| compound | space group | method | average nearest-neighbor distance at the 10-coordinate Os site [Å] |
|---|---|---|---|
| GaAl3Os2 | C2 | r2SCAN | 2.649 |